Calculated properties

[dielectric-dependent r2SCAN hybrid on r2SCAN geometries] SiC (space group F-43m), O substituting for C at the Si core of the Lomer edge dislocation, Burgers vector 1/2⟨110⟩, line along ⟨110⟩, glide plane (001), core structure: 5/7 ring, one defect per 12.3 Å of line (remark: the same calculation in r2SCAN missed its lab check in Si; the crystal between the cell's cores is strongly sheared): defect–dislocation binding energy for q = +2, positive for attraction = 1.63 eV